| Formula | Space group | Case | Theory | Volume [Å³/atom] |
|---|---|---|---|---|
| 2H-WTe2 | - | - | rVV10 | 26.6 |
| orthorhombic FeCoB | Ima2 | - | TM | 8.7 |
| orthorhombic La2AlSi2 | Immm | - | LDA | 22.5 |
| monoclinic Ga2Al2As3Sb | C2 | -2% biaxial strain in the (001) plane | optB86b-vdW | 24.1 |